Computed values

(001)-oriented intermetallic Fe4Pd4Ni surface (space group I4/mmm), d_slab = 5.4 Å
functional: DFT-PBEsol
work function: 4.7 eV